Computed values

With HSE, we obtain for ordered Ga0.75Al0.25Sb0.75As0.25 [Pm] a formation energy of -0.3 eV/atom.
Calculations on Sc4As3Se [Pm-3m] with optB86b-vdW yield a formation energy of -1.5 eV/atom.
With HSE, we obtain for LiCo2GaO4 [I-42m] (remark: not the ground state) a formation energy of -1.8 eV/atom.
Calculations on BiAgBa [P6_3/mmc] with PET-OMAD-S (machine-learned potential) yield a formation energy of -0.6 eV/atom.
With PET-OMat-S (machine-learned potential), we obtain for In7P2As3Sb2 [R3m] a formation energy of -0.2 eV/atom.
Calculations on InAlPSb [R3m] with r²SCAN yield a formation energy of -0.3 eV/atom.
Calculations on zinc aluminate [Imma] with r²SCAN yield a formation energy of -2.8 eV/atom. When ZnAl2O4 (gahnite, Fd-3m) is measured, the formation enthalpy is -493.6 kcal/mol (298 K).
With vdW-DF3-opt1, we obtain for AlAuSiSe4 [I-4] a formation energy of -0.5 eV/atom.
Calculations on Mn2AsPSe8 [P-1] with DFT-LDA yield a formation energy of -0.3 eV/atom.
Calculations on K2FBr [R-3m] with MS2 (remark: doubtful: it includes the strain energy of another functional's geometry) yield a formation energy of -2.2 eV/atom.
Calculations on FeSr2BaO5 [Immm] with WC (remark: doubtful) yield a formation energy of -2.6 eV/atom.
With PET-OMat-S (machine-learned potential), we obtain for GaZnLa [Imm2] a formation energy of -0.6 eV/atom.